Simulation summary

| formula | symmetry | system | observed | theory | remark | net spin moment [μB per atom] |
|---|---|---|---|---|---|---|
| Eu1 F1 Mn1 Sb1 | Pmmn | at p = 4.5 GPa | - | HSE06 hybrid DFT | - | 0.0 |
| Co1 Cu3 | R-3m | constrained to the CoPt3 lattice | - | r2SCAN meta-GGA | - | 0.5 |
| Ba3 Ni1 O4 | R-3c | uniaxial strain ε = -2.4% along [11-20] | - | HSE06 hybrid DFT | - | 0.2 |
| Co1 O3 V1 | Cmcm | - | - | PBEsol+U | - | 0.8 |
| CaInVF6 | P312 | -2.25% uniaxial strain along [0001], other dimensions held | - | WC | - | 0.2 |
| Co1 Ir4 Ni1 | P4/mmm | - | - | r²SCAN+rVV10 | - | 0.2 |
| Ge4 Ir1 Mn2 Ru1 Y2 | C222 | - | - | DFT-LDA | - | 0.6 |
| Fe2 Pb1 S4 | I4/m | - | - | DFT (PBEsol) | - | 0.0 |
| Hf1 Mn4 Zr1 | F-43m | - | - | PBEsol+SOC | - | 0.5 |
| Co1 Mo3 Rh2 | P-6m2 | at p = 8 GPa | - | SCAN | - | 0.1 |
| SrVF6 | R-3m | +2% biaxial strain in the (11-20) plane, other dimensions held | - | PBEsol+U | - | 0.1 |
| C1 Ga2 Mn2 Y1 | P4/mmm | - | - | SCAN+rVV10 | - | 0.9 |
| Al1 Ni7 | I4/mmm | +1.5% biaxial strain parallel to (100) | - | DFT (PBEsol) | - | 0.3 |
| γ-Ni2SiO4 | - | biaxially strained by +3% in the (111) plane, cell otherwise fixed | - | DFT (PBEsol) | - | 0.6 |
| Al2 Fe3 Ga1 | P4/mmm | -1.2% biaxial strain parallel to (001) | - | v2-sregTM | - | 0.3 |
| Ag2 Co1 O2 S2 Sr2 | I4/mmm | - | - | r2SCAN meta-GGA | - | 0.3 |
| Ge2 La1 Mn2 N1 | Cmmm | - | - | optB86b-vdW | - | 0.0 |
| Cu1 O5 Se2 | C2/c | - | - | HSE06+D3(BJ) | not the ground state | 0.1 |
| Co1 Cu2 In1 Se4 | I-42m | - | - | DFT (PBEsol) | - | 0.3 |
| Mn1 Ru3 V2 | P4/mmm | - | - | DFT (PBEsol) | not the ground state | 0.7 |
| L10 NiPd | - | - | - | r2SCAN meta-GGA | doubtful | 0.0 |
| D03-ordered Fe3Al | - | +3.6% biaxial strain parallel to (111) | unstrained Fe3Al (Fm-3m): saturation moment per atom 1.3 μB | r²SCAN+SOC | - | 1.9 |
| Cu1 Fe2 Pd4 Pt1 | Cmmm | at p = 8 GPa | - | AM05 | - | 0.9 |
| Co2 Cu1 Ti3 | P4/mmm | - | - | DFT (PBEsol) | - | 0.1 |
| MnB2 | Cmmm | - | MnB2 (AlB2 type, P6/mmm): saturation moment per atom 0.0633 μB | vdW-DF-C09 | not the ground state | 0.6 |
| anti-ThCr2Si2-type Er2BiO2 | - | - | - | r2SCAN meta-GGA | - | 1.1 |
| Ba2 Ho1 O6 Sb1 | Fm-3m | - | - | r2SCAN meta-GGA | not the ground state | 0.4 |
| Al1 Cl6 Ru1 | R-3m | uniaxial strain ε = -2% along [0001] | - | r²SCAN+rVV10 | not the ground state | 0.0 |
| Fe2 H2 O1 S2 Sr2 | I4/mmm | constrained to the Sr2Fe2OS2F2 lattice | - | r²SCAN+rVV10 | - | 0.9 |
| Au1 Cr1 S2 | R-3m | -2% biaxial strain parallel to (10-10) | - | DFT (PBEsol) | - | 0.0 |
| Mg5 Ti3 | Pmmm | - | - | AM05 | - | 0.2 |
| Fe1 Mn1 Si8 | Cmmm | - | - | HSE12s | doubtful: the cell isn't fully relaxed | 0.3 |